DFT-PBEsol run on Ca₃Gd₄O₉ [R3], In-on-Ca substitution (site 3 of 3), 1-in-6 replacement finished: substitution energy E_sub = 4.40 eV
r²SCAN-L run on Ti3Ir2NiGa3 [P-62m], (10-10) surface, 18.4 Å film finished: density of states within about 0.2 eV of the Fermi energy = 0.557 states/eV per atom
MACE-MPA-0 (machine-learned potential) run on Ag2SiTe3 [Cc], (010) surface, 6.6 Å film finished: E_surf = 0.19 J/m^2
DFT-PBEsol run on strontium monouranate [R-3m], Cl-on-O substitution (10-fold site), 1-in-16 replacement finished: total spin magnetic moment of the cell = 1 μB, maximum local spin moment = 0.246 μB
EAM (force field) run on Ti₂Fe [I4/mmm] (remark: doubtful: it relaxed to a cell whose proportions differ from the given one's by over 8%) finished: VRH shear modulus G = 40.42 GPa, E_VRH = 109.8 GPa, C11 = 140.3 GPa, C12 = 122.5 GPa, C13 = 119.3 GPa, C33 = 154.0 GPa
DFT (LDA) run on BaHg₂ (110) surface [Imma], t_film = 10.8 Å (remark: doubtful: it includes the strain energy of another functional's geometry) finished: E_surf = 0.69 J/m^2
DFT-HSE06 run on ZrPtNi4 [F-43m] finished: B0 = 216 GPa
DFT-r2SCAN run on HfSbS₄, P-on-S substitution (next to 2 Hf and 1 Sb) in a sheet, 1-in-24 replacement finished: work function Φ = 6.01 eV